Simulation summary

Task: estimate the MACE-MPA-0 (machine-learned potential) result for orthorhombic BaZrNi8Sn2 (space group Cmmm).
Answer: formation energy per atom -0.14 eV per atom

Task: estimate the DFT-PBE result for orthorhombic FeCu3Al2 (space group Pnma).
Answer: formation energy per atom -0.14 eV per atom

Task: estimate the DFT (LDA) result for trigonal Au3Bi2PS6 (space group P-3m1) (remark: doubtful: it includes the strain energy of another functional's geometry).
Answer: formation energy per atom -0.05 eV per atom

Q: What does DFT (LDA) give for tetragonal Ta2Si (space group I4/mcm) (remark: doubtful: it includes the strain energy of another functional's geometry)?
A: The formation energy per atom is -0.56 eV per atom.
Experiment gives it a formation enthalpy of -125.6 kJ/mol (298 K).

Q: What does DFT-PBE give for rhombohedral CdSnN2 (space group R3m)?
A: The formation energy per atom is 0.40 eV per atom.

Q: What does DFT-PBE give for AgCrZrS4 (space group P2/m)?
A: The formation energy per atom is -0.94 eV per atom.

Task: estimate the DFT-PBE result for LaLuAl2O6 (space group Pmma) (Pmma order with 33% unlike pairs).
Answer: formation energy per atom -3.29 eV per atom

Task: estimate the LAK result for trigonal Sn3S2Se4 (space group P3m1) (remark: doubtful: it includes the strain energy of another functional's geometry).
Answer: formation energy per atom -0.38 eV per atom

Q: What does DFT-PBEsol give for trigonal Al5GaSb6 (space group P31m)?
A: The formation energy per atom is -0.10 eV per atom.

Task: estimate the DFT-PBE result for tetragonal Tb5Co2Al (space group I4/mcm).
Answer: formation energy per atom -0.02 eV per atom

Q: What does PET-OMAD-S (machine-learned potential) give for Mg3Sb2 (space group P-3m1)?
A: The formation energy per atom is -0.38 eV per atom.
In experiments on Mg3Sb2 (P-3m1), the formation enthalpy is -313 kJ/mol (trigonal, 298 K).

Q: What does PET-OMat-S (machine-learned potential) give for rhombohedral In4AlN3P2 (space group R3m)?
A: The formation energy per atom is -0.07 eV per atom.

Q: What does DFT-r2SCAN give for YCu4In (space group F-43m) (remark: doubtful: it includes the strain energy of another functional's geometry)?
A: The formation energy per atom is -0.30 eV per atom.

Task: estimate the DFT-PBEsol result for tetragonal SrZn2Ga2 (space group P4/nmm) (remark: doubtful: it includes the strain energy of another functional's geometry).
Answer: formation energy per atom -0.36 eV per atom

Q: What does DFT-PBEsol give for tetragonal RbLaZr2S6 (space group P4/mmm)?
A: The formation energy per atom is -1.65 eV per atom.

Task: estimate the DFT-PBEsol result for cubic Ca2ZrTiO6 (space group Fm-3m).
Answer: formation energy per atom -3.18 eV per atom

Q: What does PET-OMAD-S (machine-learned potential) give for cubic Y2ZnSe4 (space group Fd-3m)?
A: The formation energy per atom is -1.50 eV per atom.

Task: estimate the PBEsol+D3(BJ) result for PbCdS2 (space group R-3m).
Answer: formation energy per atom -0.64 eV per atom

Task: estimate the PBE+U result for LiTi2VF11 (space group C2/m).
Answer: formation energy per atom -3.51 eV per atom

Task: estimate the DFT-PBE result for monoclinic MgZnSiSe4 (space group C2/m).
Answer: formation energy per atom -0.51 eV per atom

Q: What does DFT-PBEsol give for orthorhombic TaPt2Si3 (space group Pmc21)?
A: The formation energy per atom is -0.68 eV per atom.

Task: estimate the PBE+U result for EuFe6In6 (space group Immm).
Answer: formation energy per atom 0.04 eV per atom

Task: estimate the rSCAN result for orthorhombic NbMoIrAg (space group Pmm2) (remark: doubtful: it includes the strain energy of another functional's geometry).
Answer: formation energy per atom 0.05 eV per atom

Task: estimate the DFT-PBEsol result for cubic PtCuAl (space group F-43m).
Answer: formation energy per atom -0.25 eV per atom